Computed values

Formula	System	Method	Remark	Fermi level above the conduction band edge (undoped host with as many electrons in rigid bands) [eV]	Density of states at the Fermi level (undoped host with as many electrons in rigid bands) [per eV per cm³]
Sb-doped ZnO (P63mc, 2.78% of Zn sites substituted, 1.2×10²¹ cm⁻³)	ordered doping, neutral 3m-symmetry centers, lattice parameters constrained to undoped r2SCAN values, excluding spin-orbit coupling	LAK on r2SCAN geometries	not checked against measurements; another form is close in energy, and other methods may prefer it	1.181	2e+21